Computed values

ωB97X-D3(BJ) run on product complex of the vapor-phase ligand redistribution Hf(CH3)Cl3 + Al(CH3)3 → Hf(CH3)2Cl2 + Al(CH3)2Cl, multiplicity = 1 finished: Hf-Cl distance (bond that the reaction breaks) = 2.59 Å, Hf-Cl Mayer bond order (bond that the reaction breaks) = 0.53, Al-C distance (bond that the reaction breaks) = 4.42 Å, Al-C Mayer bond order (bond that the reaction breaks) = 0.00, Hf-C distance (bond that the reaction forms) = 2.18 Å, Hf-C Mayer bond order (bond that the reaction forms) = 1.12